We ran a collision-limit estimate on CCSD(T)//PBE0-D3(BJ) on the gas-phase reaction CoCp(chd) → Co(chd) + Cp (chd: 1,3-cyclohexadiene) (remark: not checked against measurements; a ground state's spin is unsure; a large T1 diagnostic) and found that its log10 of the upper limit to the high-pressure-limit rate constant (s⁻¹) at 200 °C is -34.1, its log10 of the upper limit to the high-pressure-limit rate constant (s⁻¹) at 300 °C is -24.5 and its log10 of the upper limit to the high-pressure-limit rate constant (s⁻¹) at 400 °C is -17.7. We ran a collision-limit estimate on CCSD(T)//PBE0-D3(BJ) on the gas-phase reaction ZrCl3Br → ZrCl2Br + Cl (remark: not checked against measurements) and found that its log10 of the upper limit to the high-pressure-limit rate constant (s⁻¹) at 200 °C is -34.5, its log10 of the upper limit to the high-pressure-limit rate constant (s⁻¹) at 300 °C is -25.5 and its log10 of the upper limit to the high-pressure-limit rate constant (s⁻¹) at 400 °C is -19.2. We ran a collision-limit estimate on ωB97M(2)//PBE0-D3(BJ) on the gas-phase reaction SiF3(Me-amd) → SiF3 + Me-amd (Me-amd: N,N'-dimethylacetamidinato) (remark: not checked against measurements) and found that its log10 of the upper limit to the high-pressure-limit rate constant (s⁻¹) at 200 °C is -31.1, its log10 of the upper limit to the high-pressure-limit rate constant (s⁻¹) at 300 °C is -22.2 and its log10 of the upper limit to the high-pressure-limit rate constant (s⁻¹) at 400 °C is -15.9. We ran a collision-limit estimate on PBE0-D3(BJ) on the gas-phase reaction SnMe3(NCO) → SnMe3 + NCO (remark: not checked against measurements) and found that its log10 of the upper limit to the high-pressure-limit rate constant (s⁻¹) at 200 °C is -26.5, its log10 of the upper limit to the high-pressure-limit rate constant (s⁻¹) at 300 °C is -18.7 and its log10 of the upper limit to the high-pressure-limit rate constant (s⁻¹) at 400 °C is -13.3. When the gas-phase reaction MnCl(CO)5 → MnCl(CO)4 + CO is calculated with a collision-limit estimate on CCSD(T)//PBE0-D3(BJ) (remark: not checked against measurements), the log10 of the upper limit to the high-pressure-limit rate constant (s⁻¹) at 200 °C is 6.0, the log10 of the upper limit to the high-pressure-limit rate constant (s⁻¹) at 300 °C is 8.2 and the log10 of the upper limit to the high-pressure-limit rate constant (s⁻¹) at 400 °C is 9.7. We ran a collision-limit estimate on ωB97M-V//PBE0-D3(BJ) on the gas-phase reaction OsO3 → OsO2 + O (remark: not checked against measurements) and found that its log10 of the upper limit to the high-pressure-limit rate constant (s⁻¹) at 200 °C is -45.4, its log10 of the upper limit to the high-pressure-limit rate constant (s⁻¹) at 300 °C is -34.3 and its log10 of the upper limit to the high-pressure-limit rate constant (s⁻¹) at 400 °C is -26.5. We ran a collision-limit estimate on r2SCAN-D4//PBE0-D3(BJ) on the gas-phase reaction InMe2Cl → InMe2 + Cl (remark: not checked against measurements) and found that its log10 of the upper limit to the high-pressure-limit rate constant (s⁻¹) at 200 °C is -29.3, its log10 of the upper limit to the high-pressure-limit rate constant (s⁻¹) at 300 °C is -21.2 and its log10 of the upper limit to the high-pressure-limit rate constant (s⁻¹) at 400 °C is -15.5. We ran a collision-limit estimate on PBE0-D3(BJ) on the gas-phase reaction [Ag(iPr-amd)]2 → 2 Ag(iPr-amd) (iPr-amd: N,N'-diisopropylacetamidinato) (remark: not checked against measurements) and found that its log10 of the upper limit to the high-pressure-limit rate constant (s⁻¹) at 200 °C is -11.9, its log10 of the upper limit to the high-pressure-limit rate constant (s⁻¹) at 300 °C is -6.0 and its log10 of the upper limit to the high-pressure-limit rate constant (s⁻¹) at 400 °C is -1.9.